formula, system, functional, remark, Ru-Cl distance at the transition state (a bond that the reaction forms) [Å], "Ru-Cl distance at the transition state (a bond that the reaction breaks, shorter of two) [Å]", "Ru-Cl distance at the transition state (a bond that the reaction breaks, longer of two) [Å]", lower bound on the transition state's imaginary frequency [cm-1]
Ru(0001) at a terrace loading of 6.0 Cl/nm², "etch step *RuOCl2 + *Cl → RuOCl3(g) (the Ru is an adatom, and takes Cl from the terrace), simulation cell with a 1.01 nm² cross-section parallel to the surface", r²SCAN+rVV10, a structure isn't fully relaxed, 2.75, 2.34, 3.00, 75